Simulation summary

Calculations on LaLuSi₂O₇ (C2) with MACE-MPA-0 (machine-learned potential) yield a lowest optical phonon at the zone centre (negative if imaginary) of 62.39 cm⁻¹.
With r²SCAN, we obtain for AgTlSe₂ (R3̄m) (+1.2% (112̄0) biaxial strain) a lowest optical phonon at the zone centre (negative if imaginary) of 30.54 cm⁻¹.